Compound  Space group  System  Theory  Lowest temperature at which the thermally averaged structure changes symmetry on heating in MD with a DFT-corrected force field [K]
Ru2Ge3  P-4c2  temperature: 1600  PET-MAD corrected by r2SCAN, by heating in classical dynamics  750